First-principles data

HLE17 run on Ba3MnSb2O6 (P-3m1) finished: calculated bandgap energy = 0.0 eV
rSCAN run on tetragonal Pt5CuP (No. 123) finished: calculated bandgap energy = 0.0 eV
HSE06@PBE run on zinc-blende gallium nitride, -0.8% uniaxial strain along [110] finished: calculated bandgap energy = 3.0 eV; vs lab value: unstrained GaN (cubic, F-43m): band gap = 3.3 eV
hybrid DFT (HSE06) run on tetragonal V2MoNi (No. 123), at 1.5 GPa finished: calculated bandgap energy = 0.0 eV
hybrid DFT (HSE06) run on ilmenite lithium niobate, +2.25% uniaxial strain along [1-100], other dimensions held finished: calculated bandgap energy = 5.5 eV; vs lab value: unstrained LiNbO3 (R3c): band gap = 4.0 eV (approximate)
hybrid DFT (HSE06) run on ScGa2N3 (Amm2) finished: calculated bandgap energy = 2.0 eV
TM run on hexagonal Ti4PbC2Se (No. 187) finished: calculated bandgap energy = 0.0 eV
HSE06+D3(BJ) run on triclinic C4H9NO2Se (No. 2), at 6 GPa finished: calculated bandgap energy = 4.8 eV
vdW-DF3-opt1 run on orthorhombic Ir6GaAl5 (No. 65) finished: calculated bandgap energy = 0.0 eV
rev-vdW-DF2 run on trigonal ordered W0.5Mo0.5S0.25Se1.75 (No. 156), +0.5% biaxial strain in the (0001) plane finished: calculated bandgap energy = 0.5 eV
RS-DDH run on orthorhombic Zn2CdTe3 (No. 36) finished: calculated bandgap energy = 1.9 eV
hybrid DFT (HSE06) run on LiGaCl4 (I-4), at 2 GPa finished: calculated bandgap energy = 6.2 eV
DFT-PBEsol run on monoclinic Sc2AlBN4 (No. 6), on the lattice of Ga2AlBN4 finished: calculated bandgap energy = 1.9 eV
HSEsol run on yttrium zirconate pyrochlore, +3.6% uniaxial strain along [001] finished: calculated bandgap energy = 4.3 eV
SCAN0 run on trigonal MgSc2SnO6 (No. 164) finished: calculated bandgap energy = 3.0 eV
MS0 run on rhombohedral LaYSbP (No. 160) finished: calculated bandgap energy = 0.0 eV
DFT-PBEsol run on orthorhombic Ta2Mn3Al (No. 65), +1.2% biaxial strain in the (001) plane finished: calculated bandgap energy = 0.0 eV
r²SCAN+SOC run on cubic RbK2P (No. 221) finished: calculated bandgap energy = 0.0 eV
TM run on triclinic YSc2GaN4 (No. 1), P1 order with 50% unlike pairs finished: calculated bandgap energy = 0.7 eV
DFT (r2SCAN) run on orthorhombic Y2VCo2 (No. 71), on the lattice of Y2TaCo2 finished: calculated bandgap energy = 0.0 eV
hybrid DFT (HSE06) run on trigonal MnFe2Co4Pt2 (No. 156), -2% biaxial strain in the (0001) plane finished: calculated bandgap energy = 0.0 eV
hybrid DFT (HSE06) run on tetragonal Ba2SeH2 (No. 139) finished: calculated bandgap energy = 3.0 eV
HSE03 run on tetragonal Sc2MnAuC (No. 123) (remark: not the ground state) finished: calculated bandgap energy = 0.0 eV
HSE03 run on tetragonal ordered BaZr0.75Ti0.25O3 (No. 123), at 4 GPa finished: calculated bandgap energy = 3.0 eV
hybrid DFT (HSE06) run on tetragonal MnFe5Ga4 (No. 123), +1.12% shear strain between [100] and [001] (remark: doubtful: it relaxed to a cell whose proportions differ from the given one's by over 8%) finished: calculated bandgap energy = 0.0 eV
HISS run on HfZrTi2S4Se4 (C2/m) finished: calculated bandgap energy = 0.8 eV
SG4 run on orthorhombic SrSn3Ti4O12 (No. 38) finished: calculated bandgap energy = 1.2 eV
DFT (LDA) run on trigonal indium selenoiodide (InSeI) (No. 156), on the lattice of InSeBr finished: calculated bandgap energy = 0.6 eV
hybrid DFT (HSE06) run on orthorhombic MoRu3Ni2 (No. 38), +2% uniaxial strain along [100], other dimensions held finished: calculated bandgap energy = 0.0 eV
PBEsol+DMFT run on cubic Mo3Rh (No. 223), -0.75% biaxial strain in the (110) plane finished: calculated bandgap energy = 0.0 eV
B3PW91 run on Sn4HfS4Se6 (P3m1) finished: calculated bandgap energy = 1.8 eV
optPBE-vdW run on orthorhombic BrI (No. 63), -3% biaxial strain in the (001) plane (remark: doubtful: it relaxed to a cell whose proportions differ from the given one's by over 8%) finished: calculated bandgap energy = 1.0 eV